formula	space group	system	method	remark	surface energy [J/m²]
Ag<sub>2</sub>HgGeTeSe<sub>3</sub> (0 0 1)	Cm	-	r2SCAN	-	0.2
WRu<sub>5</sub>Si<sub>4</sub> (1 1 0)	P4/mmm	-	r2SCAN	-	2.1
AgTe<sub>5</sub> (0 0 1)	Cmcm	-	r2SCAN+rVV10	-	0.3
TaAsTe (0 1 1)	Immm	-	r2SCAN+rVV10	-	0.4
BaSeF	C2/m	(10-1) surface	r2SCAN+rVV10	-	0.6
Fe<sub>2</sub>Be (1 0 3)	I4/mcm	-	r2SCAN	-	2.8
RbCu<sub>2</sub>S<sub>3</sub> (1 1 -1)	C2/m	-	r2SCAN	may be polar	0.1
MnTa<sub>4</sub>S<sub>8</sub> (0001)	P6<sub>3</sub>/mmc	-	r2SCAN	-	0.5
Zn<sub>2</sub>Sn<sub>2</sub>AsP<sub>3</sub> (1 0 -1)	C2	-	r2SCAN	-	0.9
L10 TiGa (1 0 1)	-	-	r2SCAN	-	1.7
ZrTi2O6	P1	(110) surface	r2SCAN+U	-	1.3
realgar (As4S4)	P21/c	(210) surface	r2SCAN+rVV10	-	0.2
MgFeGaO<sub>4</sub> (1 1 0)	P4<sub>1</sub>22	-	r2SCAN+U	-	1.5
Ba<sub>5</sub>Pt<sub>2</sub>O<sub>9</sub> (11-20)	P321	-	r2SCAN	-	0.7
La<sub>3</sub>Ni<sub>2</sub>B<sub>2</sub>N<sub>3</sub> (1 1 2)	I4/mmm	spin polarisation off	r2SCAN	-	1.0
YCo<sub>3</sub>GeB (10-11)	P6/mmm	-	r2SCAN	-	1.9